Calculated properties

In-Ga-Zn oxide (amorphous, 4:2:3 metal atomic ratio), Zn atom (bonded to 4 O; 3.52 Å from the defect) at an O vacancy (charge +2; the missing O was bonded to 1 In, 1 Ga and 2 Zn; nearest metals Zn at 2.1 Å, In at 2.5 Å, Ga at 2.6 Å, Zn at 2.7 Å and Zn at 3.5 Å) / r²SCAN (remark: such values missed their lab check; a learned potential made the glass; includes a lasting rearrangement of the glass) / C_Q(⁶⁷Zn) 13.8 MHz / ηQ 0.46
In-Ga-Zn oxide (amorphous, 1:3:2 metal atomic ratio), Zn atom (bonded to 4 O; 3.79 Å from the defect) at an O vacancy (charge 0; the missing O was bonded to 3 In and 1 Ga; nearest metals Ga at 1.7 Å, In at 2.2 Å, In at 2.5 Å, In at 2.6 Å and Zn at 3.1 Å) / LAK on r²SCAN geometries (remark: such values missed their lab check; a learned potential made the glass) / C_Q(⁶⁷Zn) 18.4 MHz
amorphous InGaZnO4 with a low mass density of 5.24 g cm⁻³, Zn atom (bonded to 4 O at 1.92 to 2.16 Å), pristine structure from quench run 8 / LAK on r²SCAN geometries (remark: such values missed their lab check; a learned potential made the glass; the sign means little, as η is near 1) / C_Q(⁶⁷Zn) -19.9 MHz
In-Ga-Zn oxide (amorphous, 1:1:4 metal atomic ratio), Zn atom (with a share of the trapped electrons; neighbours O at 1.91, 2.01 and 2.04 Å; nearest metal Ga at 2.50 Å; 3.28 Å from the defect) at interstitial H (charge -1; as a hydroxyl; nearest metals Zn at 2.5 Å, Zn at 2.5 Å, Zn at 2.5 Å, Zn at 2.6 Å and Zn at 3.1 Å) / r²SCAN (remark: such values missed their lab check; a learned potential made the glass; metals trap two of the electrons, and in HSE06 such forms are almost never as stable as charge +1; the sign means little, as η is near 1) / C_Q(⁶⁷Zn) -11.3 MHz / ηQ 0.89
amorphous indium-zinc oxide (1:5 In:Zn), Zn atom (bonded to 3 O; to 4 O without the defect; 1.66 Å from the defect) at an O vacancy (charge 0; the missing O was bonded to 1 In and 3 Zn; nearest metals Zn at 1.7 Å, Zn at 1.8 Å, Zn at 2.1 Å, In at 2.2 Å and Zn at 2.9 Å) / LAK on r²SCAN geometries (remark: such values missed their lab check; a learned potential made the glass; it may ionize in a larger cell) / C_Q(⁶⁷Zn) -9.2 MHz
In-Ga-Zn oxide (amorphous, 2:1:1 metal atomic ratio), Zn atom (bonded to 4 O; to 5 O without the defect; 2.11 Å from the defect) at an O vacancy (charge 0; the missing O was bonded to 3 In and 1 Zn; nearest metals In at 1.8 Å, In at 2.0 Å, Zn at 2.1 Å, In at 2.6 Å and Ga at 3.3 Å) / HSE06 on r²SCAN geometries (remark: such values missed their lab check; a learned potential made the glass) / C_Q(⁶⁷Zn) 15.3 MHz
In-Ga-Zn oxide (amorphous, 3:1:2 metal atomic ratio), Zn atom (bonded to 5 O; 2.65 Å from the defect) at an O vacancy holding two H (charge +2; as one H on metal and a hydroxyl; the missing O was bonded to 2 In and 1 Ga; nearest metals In at 2.1 Å, In at 2.4 Å, Ga at 2.4 Å, Ga at 3.2 Å and Zn at 3.5 Å) / LAK on r²SCAN geometries (remark: such values missed their lab check; a learned potential made the glass) / C_Q(⁶⁷Zn) 25.5 MHz
amorphous indium-zinc oxide (1:1 In:Zn), Zn atom (bonded to 4 O and 1 H; to 5 O without the defect; 1.82 Å from the defect) at an O vacancy holding one H (charge +1; as H on metal; the missing O was bonded to 1 In and 3 Zn; nearest metals Zn at 1.9 Å, Zn at 2.0 Å, Zn at 2.2 Å, In at 2.4 Å and Zn at 3.0 Å) / r²SCAN (remark: such values missed their lab check; a learned potential made the glass) / C_Q(⁶⁷Zn) 12.1 MHz / ηQ 0.79
amorphous gallium-zinc oxide (1:5 Ga:Zn), Zn atom (bonded to 4 O; 3.36 Å from the defect) at an O vacancy (charge 0; the missing O was bonded to 1 Ga and 2 Zn; nearest metals Ga at 1.6 Å, Zn at 1.6 Å, Zn at 1.7 Å, Zn at 3.2 Å and Ga at 3.3 Å) / HSE06 on r²SCAN geometries (remark: such values missed their lab check; a learned potential made the glass) / C_Q(⁶⁷Zn) -31.0 MHz
In-Ga-Zn oxide (amorphous, 1:1:2 metal atomic ratio), Zn atom (bonded to 4 O at 1.91 to 2.06 Å), pristine structure from quench run 1 / r²SCAN with semicore states (remark: such values missed their lab check; a learned potential made the glass) / C_Q(⁶⁷Zn) 22.9 MHz
In-Ga-Zn oxide (amorphous, 5:1:6 metal atomic ratio), Zn atom (bonded to 4 O; 2.96 Å from the defect) at an O vacancy (charge +2; the missing O was bonded to 2 In and 2 Zn; nearest metals Zn at 2.3 Å, In at 2.4 Å, Zn at 2.5 Å, In at 2.6 Å and Zn at 3.0 Å) / r²SCAN (remark: such values missed their lab check; a learned potential made the glass) / C_Q(⁶⁷Zn) 18.1 MHz / ηQ 0.16
amorphous indium-zinc oxide (1:2 In:Zn), Zn atom (bonded to 4 O at 1.93 to 2.11 Å), pristine structure from quench run 2 / r²SCAN with semicore states (remark: such values missed their lab check; a learned potential made the glass) / C_Q(⁶⁷Zn) 16.2 MHz